Calculated properties

Task: estimate the the RPA on formation and cohesion (on r²SCAN's orbitals) result for zinc-blende gallium bismide.
Answer: formation energy by the RPA 0.00 eV per atom and cohesive energy by the RPA 2.62 eV per atom